CeRhSi3 (I4mm) / r²SCAN / G: 65 GPa / Young's modulus (Y): 165 GPa
Cl3 La4 Te2 (No. 164) / r2SCAN+rVV10 / specific surface energy of the easiest face in its most favourable termination: 0.12 J m⁻² / Φ (lowest-energy face, lowest-energy termination): 3.34 eV
Y3IrO6 (yttrium iridium oxide) (No. 148) / r²SCAN / total magnetic moment per atom: 0.0 μB/atom
NdCrO4 (I41/amd), (100) surface / r²SCAN / surface energy σ: 0.6 J m⁻²